Calculated properties

We ran optB88-vdW//rev-vdW-DF2 on HCOOH* dissociation to CHOH* + O* on C₂H₅/Ru(10-15) with 5.9 C₂H₅ species/nm² (1.35 nm² cell) (remark: the same calculation in rev-vdW-DF2 missed its lab check on clean surfaces' barriers; the layer rearranges into a higher form than its reference, and a lower one may exist; the layer has a lower arrangement that the search missed; the search may have missed a lower arrangement of the layer) and found that its activation barrier from the adsorbed reactant is 1.04 eV.

We ran r2SCAN with a full core hole on an O atom (neighbours Zn at 1.93 Å (which has 4 O), Zn at 2.01 Å (5 O), Zn at 2.10 Å (4 O), In at 2.14 Å (5 O); 2.03 Å from the defect) at an O vacancy (charge +2; the missing O was bonded to 2 In and 2 Zn; nearest metals In at 2.4 Å, In at 2.4 Å, Zn at 2.5 Å, Zn at 2.5 Å and Zn at 2.8 Å) in amorphous indium zinc oxide with an atomic In:Zn ratio of 1:2 (remark: such values missed their lab check; a learned potential made the glass; includes a lasting rearrangement of the glass) and found that its shift of the onset of the O K-edge absorption (relative to the same atom without the defect) is 0.21 eV and its shift of the centroid of the O K-edge absorption (relative to the same atom without the defect) is -0.51 eV.

We ran HSE on the Mg-Fe pair (Mg_{Ga}–Fe_{Ga}) in monoclinic gallium(III) oxide (charge +1, spin 3/2, on the Ga site with 6 O at a mean 2.00 Å and the Ga site with 6 O at a mean 2.00 Å, about C1 symmetry, nucleus: O with 1 Fe at 1.75 Å, 1 Ga at 1.92 Å and 1 Mg at 2.17 Å, 1.75 Å from the atom with the most spin) (remark: the ground state is unsure) and found that its net p spin on the atom (in its PAW sphere) is 0.123 electrons.

When N vacancy close to the GaN(0001)/HfO₂ interface (4.1 Å into the GaN from interface 1, the Ga face, (0001), of GaN against HfO2, at a site bonded to 4 Ga) is calculated with r²SCAN (remark: one site in one model; one charge is only metastable; the same calculation in HSE06 missed its lab check), the transition level above valence band of GaN (+2/+1) is -0.02 eV, the transition level above valence band of GaN (+1/-1) is 2.40 eV and the transition level above valence band of GaN (0/-1) is 2.44 eV.

When an unsupported 3.07-nm-thick nanosheet with (111) faces, made of scandium trialuminide in Pm-3m, #221 (13 atomic layers, with 3.5 F atoms/nm² adsorbed in an ordered layer on the top face, 300 K, current along [1-21]) is calculated with RPBE on rescaled r2SCAN geometries (remark: not checked against measurements), the ballistic conductance per width (Fermi level shifted by -0.2 eV) is 14.7 G₀/nm, the ballistic conductance per width (Fermi level shifted by -0.1 eV) is 13.4 G₀/nm, the ballistic conductance per width (Fermi level shifted by +0.1 eV) is 14.0 G₀/nm and the ballistic conductance per width (Fermi level shifted by +0.2 eV) is 13.4 G₀/nm.

When the band of the umbrella of CH3 bonded to N (4 modes per cell) at the reacting site after the step Hf-O-H* + SiH(NMe2)3 → Hf-O-SiH(NMe2)2* + HNMe2 (earlier: HfCl4 binds at O-H and loses Cl as HCl, then H2O replaces the grafted group's Cl with OH, releasing HCl (three times)) on α-cristobalite SiO2(101) with 4.9 single silanols per nm² (1.6 nm² cell) is calculated with GGA-PBEsol (remark: such values missed their lab check in r2SCAN+rVV10; the product may have lower forms), the harmonic wavenumber (intensity-weighted mean) is 1375 cm-1.

When the band of the bend of OH bonded to two Hf (the 2nd highest in wavenumber of 4 such; 2 modes per cell) at the reacting site after the step (O)2HfCl2* + H2O → (O)2HfCl(OH)* + HCl (earlier: HfCl4 binds at O-H and loses Cl as HCl, then the grafted group loses Cl as HCl to another O-H) on hydroxylated monoclinic HfO2(-111), with 2.3 terminal OH and 2.3 bridging OH per nm² (1.3 nm² cell) is calculated with GGA-PBEsol (remark: such values missed their lab check in r2SCAN+rVV10; the product may have lower forms), the harmonic wavenumber (intensity-weighted mean) is 1023 cm-1.

When polar orthorhombic (Pca21) HfO2 with N on 3.12% of the anion sites and compensating vacancies on 1.56% of the O sites ((111) film at +2% biaxial strain, Hf32O61N2 cell, uniform polarization reversal through the tetragonal structure) is calculated with GGA-PBEsol (remark: the same calculation in r2SCAN+rVV10 missed its lab check; the tetragonal structure is distorted; real films switch at far lower fields), the intrinsic coercive field from the path's steepest slope (forward) is 13.4 MV/cm and the intrinsic coercive field from the path's steepest slope (backward) is 11.5 MV/cm.

We ran r²SCAN on an O atom (bonded to 1 In and 3 Zn; 3.71 Å from the defect) at interstitial H (charge -1; as H on metal; nearest metals Zn at 1.9 Å, In at 1.9 Å, Zn at 2.1 Å, Zn at 2.2 Å and In at 3.4 Å) in amorphous phase of In-Ga-Zn-O with 2:1:3 cation stoichiometry (remark: such values missed their lab check; a learned potential made the glass; usually not the lowest form at this charge; includes a lasting rearrangement of the glass; the sign means little, as η is near 1) and found that its quadrupole coupling C_Q of ¹⁷O is 1.73 MHz and its field-gradient asymmetry η is 0.99.

We ran rev-vdW-DF2 on 1,3-cyclohexadiene on Mo(110) at a precoverage of 2.9×10¹⁴ (CH₃)₃CN cm⁻² (1.75 nm² cell, chd: 1,3-cyclohexadiene) and found that its shortest bond from adsorbate C to surface Mo is 2.19 Å and its longest C-C bond length within the adsorbate is 1.53 Å.

We ran rev-vdW-DF2 on the band of the Al-N stretch of NH2 bonded to Al and Mo (mixed with the wag of NH2 bonded to Al; 2 modes per cell) at the reacting site after the step N-H* + MoO2Cl2 → N-MoO2Cl* + HCl on NH₂/H-terminated AlN(10-10) (one NH₂ on each surface Al, one H on each surface N) (0.9 nm² cell) (remark: the product may have lower forms; less sure, as it couples to atoms that were held) and found that its harmonic wavenumber (intensity-weighted mean) is 625 cm-1.

When Mo on Si's site in Si2CN4 in Aea2 (with chemical potentials relative to the elements of -1.71 eV for Mo and -2.98 eV for Si) is calculated with r2SCAN with HSE06 band edges (remark: the host itself is unstable; the chemical potentials are unsure; not checked against measurements), the formation energy with Fermi level at valence band top (charge +2) is -0.37 eV, the formation energy with Fermi level at valence band top (charge +1) is 0.63 eV, the formation energy with Fermi level at valence band top (charge 0) is 2.83 eV, the formation energy with Fermi level at valence band top (charge -1) is 6.67 eV, the formation energy with Fermi level at valence band top (charge -2) is 11.54 eV and the formation energy with Fermi level in mid gap is 2.83 eV.

When antipolar orthorhombic HfO₂ (space group Pbca) in which lanthanum substitutes for 3.12% of the cations and hydrogen for 1.56% of the anions (stress-free, one quasi-random Hf31LaO63H cell) is calculated with r2SCAN+rVV10, the volume per cation site is 33.18 Å³.

When the surface reaction SiClF₃_ads → SiClF₂_ads + F_ads on CoSi₂(110), Co/Si termination is calculated with RPBE//rev-vdW-DF2 (remark: DFT didn't follow the whole path; the reactant is unbound in this method, so this means little), the activation barrier from the adsorbed reactant is 1.29 eV.

When rock salt-type AlN:Be,Sn (25% Be, 25% Sn, relative to all cations) (stress-free, one quasi-random Al24Be12Sn12N48 cell) is calculated with DFT-LDA (remark: the same calculation in r2SCAN+rVV10 missed its lab check), the energy relative to the wurtzite phase is 388.5 meV per formula unit.

We ran r²SCAN on a Ga atom (bonded to 4 O; 3.61 Å from the defect) at an O vacancy (charge +2; the missing O was bonded to 2 Ga and 1 Zn; nearest metals Zn at 2.1 Å, Ga at 2.4 Å, Ga at 2.6 Å, Ga at 2.9 Å and Ga at 3.2 Å) in amorphous gallium zinc oxide with an atomic Ga:Zn ratio of 5:1 (remark: such values missed their lab check; a learned potential made the glass) and found that its quadrupole coupling C_Q of ⁷¹Ga is 6.6 MHz and its field-gradient asymmetry η is 0.83.

When SiH₂CH₃ adsorbed on Ni/Si-terminated NiSi(111) precovered with 0.6 iPr-dad per nm² (1.54 nm² cell, iPr-dad: 1,4-diisopropyl-1,4-diazabutadiene) is calculated with optB88-vdW//rev-vdW-DF2 (remark: the same calculation in rev-vdW-DF2 missed its lab check on clean surfaces; the clean surface's cell may differ in width), the change in adsorption energy from the clean surface (positive if weaker) is -0.04 eV.

We ran PBE0-D3(BJ)/SMD//B3LYP-D4 on the process S(O)₂(OH)(OOH) + SiH(OH)₂(SiH₃) → H₂SO₄ + SiH(OH)₂(OSiH₃) in the aqueous phase (undissociated molecules at 1 mol/L in pure water, no explicit solvent) (remark: checked against only a few measurements) and found that its Gibbs energy of reaction at 25 °C is -545.3 kJ/mol.

We ran ωB97M-V/SMD//B3LYP-D4 on the process H₂O + SiF₃(CH₂OH) → CH₃OH + SiF₃(OH) in the aqueous phase (undissociated molecules at 1 mol/L in pure water, no explicit solvent) (remark: checked against only a few measurements) and found that its Gibbs energy of reaction at 25 °C is -110.1 kJ/mol and its electronic energy of reaction is -100.0 kJ/mol.

We ran harmonic transition-state theory on rev-vdW-DF2 on the splitting of surface-bound SiBr₃I into surface-bound SiBr₃ and one iodine adatom on the molybdenum/silicon-terminated (110) face of tetragonal MoSi₂ (remark: this method missed its lab check on barriers; the barrier may be too low, as DFT didn't follow the whole path) and found that its log10 of the forward rate constant in s⁻¹ (200 °C) is 8.9, its log10 of the forward rate constant in s⁻¹ (300 °C) is 9.5, its log10 of the forward rate constant in s⁻¹ (400 °C) is 9.9, its log10 of the backward rate constant in s⁻¹ (300 °C, per site at unit coverages) is 4.1 and its log10 of the reaction probability per collision from the gas (300 °C) is 0.0.

When Zr interstitial migration in disilicon dinitride oxide in Cmc2₁, #36 (path: the lowest for long-range travel along one line, charge +2) is calculated with r²SCAN (remark: not checked against measurements), the migration barrier is 1.23 eV and the migration volume (positive if pressure raises the barrier) is 3.6 Å³.

We ran r²SCAN on the complex formed by a vacancy on the C sublattice and a vanadium substitutional on Si in 4H-silicon carbide (on the hexagonal site of C and the quasi-cubic site of Si, net spin 1 μB at charge +2 and 2 μB at charge +1, in a metastable form at charge +1) (remark: such barriers missed their lab check, and real ones can be far lower) and found that its classical capture barrier from the configuration-coordinate curves (hole capture at charge +1) is 0.02 eV and its Marcus capture barrier (hole capture at charge +1) is 0.02 eV.

When a shorted capacitor of polar (Pca21) Hf0.5Zr0.5O2 (001) between Ti-ended TiN(111) electrodes (8 cation planes thick, ordered alloy, rock-salt TiN strained to fit the film, abrupt single-domain model, polarization counted from cubic fluorite, with Mo in place of the metal of the electrode's first plane at its top interface, polarized toward the top interface) is calculated with r2SCAN+rVV10 (remark: not checked against measurements), the out-of-plane polarization in the film's middle as a share of the bulk's is 114 %.

We ran ωB97M-V//ωB97X-D3(BJ) on the gas-phase reaction of WO₂Cl₂ with (CH₃)₃CNH₂ giving WO₂((CH₃)₃CNH)Cl and HCl (remark: this method missed its lab check on activation energies) and found that its activation enthalpy at 298 K (from separated reactants, singlet path) is 32.1 kJ/mol.